Ba3Ga4Si2 (#12)
functional: PET-OMat-S (machine-learned potential)
bulk modulus B_0: 39 GPa

Ca4PdIn (C2/c)
functional: DFT (r2SCAN)
density of states N(E) averaged over approximately E_F ± 0.4 eV: 0.620 states/eV per atom

LiS2Sb (#148), neutral sulfur vacancy (V_S) (5-fold site), 48-atom supercell, elemental reference states
functional: r²SCAN+D4
formation energy: 1.94 eV

MgCu3O4 (Cmmm)
functional: PBEsol+DMFT
max. long-lived d moment (PM state): 0.895 μ_B
highest instantaneous on-site magnetic moment of the d electrons: 0.953 μ_B

SrCa2Cu9 (C2/m), (100) surface, 4.2 Å film
functional: HISS
remark: doubtful
vacuum work function: 3.16 eV

LiYbO2, (001) film, about 7 Å thick, with Y for the outermost Yb
functional: DFT-PBEsol
remark: 4f levels left out
density of states N(E) averaged over approximately E_F ± 0.2 eV: 1.223 states/eV per atom

copper gallium telluride (CuGaTe2), slab model of the (110) surface, film thickness ~8 Å
functional: DFT-PBEsol
lattice parameter along the a axis: 7.327 Å
unit-cell edge length b: 7.327 Å
mean NN distance: 2.531 Å
vertical distance between the top and bottom atoms: 6.992 Å

LaRhGa6 (P4/mmm), neutral Ga vacancy (5-fold site), 32-atom cell, from the pure elements
functional: hybrid DFT (HSE06)
remark: doubtful: it includes the strain energy of another functional's geometry
formation energy: 1.09 eV

(10-10)-oriented GdPdSb surface (#186), 11.8 Å slab
functional: DFT-PBEsol
mean NN distance: 2.765 Å
distance between the top and bottom atomic planes of the slab: 10.60 Å
min. internuclear distance: 2.635 Å

AlBa4Ca8Pb3 (#8)
functional: r²SCAN+rVV10
remark: doubtful: it includes the strain energy of another functional's geometry
heat of formation: -0.42 eV/atom

Ba4InO (I41/a), (001) surface, 18.0 Å film
functional: SevenNet-0 (machine-learned potential)
E_surf: 0.12 J/m^2

VCu5 (P2/m)
functional: DFT (r2SCAN)
lattice parameter along the a axis: 3.730 Å
unit-cell edge length b: 3.645 Å
unit cell dimension c: 5.686 Å
crystal density: 8.382 g/cm^3
mean NN distance: 2.534 Å
average bond length from V to its 12 closest atoms: 2.597 Å

(11-20)-oriented PdSe2Sn surface (#166), 7.9 Å slab
functional: hybrid DFT (HSE06)
calculated VBM–CBM gap: 0.00 eV

MgCdZn3Te5 (Imm2)
functional: hybrid DFT (HSE06)
calculated VBM–CBM gap: 2.11 eV

ScPd7Ge2, (100) film, about 8 Å thick (on the ordered crystal's own axes), with Cu for the outermost Pd
functional: BEEF-vdW
remark: doubtful: the cells may differ in a second way, such as a distortion that only some of them made, so their differences needn't come from the stated change
vacuum work function: 4.50 eV

AgTa8 (#139), substitutional indium impurity at the silver site (In_Ag), sublattice concentration 1/5
functional: DFT-PBEsol
substitution energy E_sub: -0.37 eV